[BEEF-vdW] Mg6ZnGa in Amm2, cadmium on the gallium site (Cd_Ga), 1 in 8 (remark: doubtful: it includes the strain energy of another functional's geometry): ΔE_sub = -0.01 eV
[r²SCAN+rVV10] Ti4IrAu in P4/mmm, platinum on the iridium site (Pt_Ir), 1 in 4: ΔE_sub = 0.17 eV
[HSE06] Ta3B2 in P4/mbm, Hf substituting for Ta (12-fold site), 1 in 24: ΔE_sub = 1.05 eV
[vdW-DF-C09] Mg4Co in I4/m, cadmium on the magnesium site (Cd_Mg), 1 in 20 (remark: doubtful: it includes the strain energy of another functional's geometry): ΔE_sub = -0.18 eV
[PET-OMat-S (machine-learned potential)] Nb3Si2 in P4/mbm, manganese on the silicon site (Mn_Si), 1 in 12: ΔE_sub = 1.69 eV
[r²SCAN] Cu3NbS3Se in R3m, cobalt on the copper site (Co_Cu), 1 in 12: ΔE_sub = 0.24 eV
[r²SCAN] HfZr3MoC5 in R3m, boron on the carbon site (B_C) (site 3 of 5), 1 in 15: ΔE_sub = 1.35 eV
[r²SCAN] ordered Hf0.375Zr0.625N in R-3m, chlorine on the nitrogen site (Cl_N) (next to 3 Hf and 3 Zr), 1 in 16 (remark: doubtful): ΔE_sub = 4.38 eV
[MS2] Mg3N2 in Ia-3, Cr substituting for Mg, 1 in 24 (remark: doubtful: it includes the strain energy of another functional's geometry): ΔE_sub = 1.89 eV
[PET-OMAD-S (machine-learned potential)] MgPt5Ga in P4/mmm, indium on the gallium site (In_Ga), 1 in 4: ΔE_sub = 1.05 eV
[PBEsol] Ir2Ni3Cu3Al8 in P4mm, zinc on the copper site (Zn_Cu) (next to 8 Al, 1 Cu and 5 Ir), 1 in 6: ΔE_sub = 0.63 eV
[PBEsol] Sc5GaN6 in Pmmm, carbon on the nitrogen site (C_N) (site 2 of 4), 1 in 24: ΔE_sub = 3.69 eV